Calculated properties

amorphous Ga-Zn oxide (Ga:Zn = 1:2), Zn atom (bonded to 4 O at 1.94 to 2.13 Å), defect-free, quenched sample 7 by r²SCAN (remark: such values missed their lab check; a learned potential made the glass) → quadrupole coupling C_Q of ⁶⁷Zn 32.5 MHz, field-gradient asymmetry η 0.64